| compound | case | functional | remark | segregation energy at the most stable site, relative to a substitutional site in bulk CuAl<sub>2</sub> (negative = favorable segregation) [eV] |
|---|---|---|---|---|
| substitutional Zr on Al sites at the (101)[010] symmetric tilt grain boundary of θ-phase CuAl<sub>2</sub> | one solute atom per 0.92 nm² | PBEsol | not checked against measurements; a lower structure of the clean boundary exists | -0.21 |